| Formula | Space group | System | Functional | Remark | Result |
|---|---|---|---|---|---|
| rutile iridium oxide | - | point defect S_O, 1 out of 16 | HSE06 | - | D(E) averaged from about 0.4 eV below to about 0.4 eV above EF 0.349 states/eV per atom |
| FePt6Cu | Fm-3m, no. 225 | point defect V_Fe^{0}, 32-atom supercell | r2SCAN | not the ground state | D(E) averaged from about 0.4 eV below to about 0.4 eV above EF 0.844 states/eV per atom; spin polarisation near the Fermi level -8.99 %; maximum local spin moment 3.543 μB |